According to PET-OMAD-S (machine-learned potential), orthorhombic Y4SeS3 [Cmmm] has a polycrystalline shear modulus in the Voigt-Reuss-Hill approximation of 38.84 GPa, an E_Hill of 102.5 GPa, a Poisson's ratio νH in the Hill approximation of 0.319, a longitudinal sound speed in the polycrystalline material of 5.276 km s⁻¹, a speed of sound (shear waves, polycrystal) of 2.718 km s⁻¹ and a ΘD (elastic) of 328.7 K.

At the DFT-LDA level, beta-MoSi2 (remark: doubtful: the gap is so narrow that the bands may be crossed or inverted) shows a calculated min. direct gap of 0.511 eV.

According to optPBE-vdW, hexagonal In2SnN [P63/mmc] has a volume of 21.3 Å³/atom.

At the revTPSS level, tetragonal NbMo7 [P4/mmm] shows a volume of 15.7 Å³/atom.